orthorhombic BaZnAl (Cmcm) | r2SCAN+rVV10 | product of resistivity and electron mean free path along the least favourable axis: 31.6 ×10⁻¹⁶ Ω m²
Pd3SbAs (C2/m) | r2SCAN meta-GGA | product of resistivity and electron mean free path along the least favourable axis: 29.5 ×10⁻¹⁶ Ω m²
tetragonal SrScAu2 (P4/mmm) | r2SCAN meta-GGA | product of resistivity and electron mean free path along the least favourable axis: 15.0 ×10⁻¹⁶ Ω m²
MgRh3B (Amm2) | r2SCAN meta-GGA | product of resistivity and electron mean free path along the least favourable axis: 11.8 ×10⁻¹⁶ Ω m²
monoclinic PtSbAs (P21/c) | r2SCAN meta-GGA | product of resistivity and electron mean free path along the least favourable axis: 62.5 ×10⁻¹⁶ Ω m²
tetragonal HfGa2Al (I4/mmm) | r2SCAN meta-GGA | product of resistivity and electron mean free path along the least favourable axis: 15.3 ×10⁻¹⁶ Ω m²
rhombohedral Rb6PbF12 (R-3) | r2SCAN meta-GGA | product of resistivity and electron mean free path along the least favourable axis: 451 ×10⁻¹⁶ Ω m² | current spin polarisation P: -100 %
BaMn2C2 (I4/mmm) | r2SCAN meta-GGA | product of resistivity and electron mean free path along the least favourable axis: 50.1 ×10⁻¹⁶ Ω m²
In4Ga4Sn (I4/mmm) | r2SCAN meta-GGA | product of resistivity and electron mean free path along the least favourable axis: 8.45 ×10⁻¹⁶ Ω m²
orthorhombic Y6Rh2Bi (Immm) | r2SCAN meta-GGA | product of resistivity and electron mean free path along the least favourable axis: 51.7 ×10⁻¹⁶ Ω m² | current spin polarisation P: -15 %
tetragonal CaNi2Sb2 (P4/nmm) | r2SCAN meta-GGA | product of resistivity and electron mean free path along the least favourable axis: 22.1 ×10⁻¹⁶ Ω m²
hexagonal RhInGa (P-62m) | r2SCAN meta-GGA | product of resistivity and electron mean free path along the least favourable axis: 19.5 ×10⁻¹⁶ Ω m²
tetragonal Dy5Ni2Sb (I4/mcm) | r2SCAN meta-GGA | product of resistivity and electron mean free path along the least favourable axis: 28.6 ×10⁻¹⁶ Ω m²
hexagonal Zr4AsN3 (P63/mmc) | r2SCAN meta-GGA | product of resistivity and electron mean free path along the least favourable axis: 33.5 ×10⁻¹⁶ Ω m²
hexagonal Ba5Ga5Bi (P-6m2) | r2SCAN meta-GGA | product of resistivity and electron mean free path along the least favourable axis: 108 ×10⁻¹⁶ Ω m²
tetragonal Ti2CuAl (P4/mmm) | r2SCAN meta-GGA | product of resistivity and electron mean free path along the least favourable axis: 20.2 ×10⁻¹⁶ Ω m²